Simulation summary

When CdHgSe5Zn3 (Imm2) (+1% (001) biaxial strain) is calculated with DFT-PBEsol, the cell volume per atom is 24.9 Å³ per atom. We ran DFT-r2SCAN on NiSi3Zr (Cmmm) (P = 6 GPa) and found that its cell volume per atom is 14.4 Å³ per atom. We ran rev-vdW-DF2 on CrCu2Se4 (Aem2) and found that its cell volume per atom is 21.2 Å³ per atom. When Ba2CaOP2Sr (Cmme) is calculated with DFT-HSE06, the cell volume per atom is 27.0 Å³ per atom. When CaNiO2 (P4/mmm) is calculated with DFT-PBEsol, the cell volume per atom is 11.1 Å³ per atom. When CaO2V (C2/m) is calculated with PET-OMat-S (machine-learned potential) (remark: doubtful), the cell volume per atom is 12.2 Å³ per atom. We ran PET-OMat-S+D3(BJ) (machine-learned potential) on BrCN (Pmmn) (-1.6% (010) biaxial strain) and found that its cell volume per atom is 21.8 Å³ per atom. When fcc Ar is calculated with DFT (LDA), the cell volume per atom is 30.0 Å³ per atom.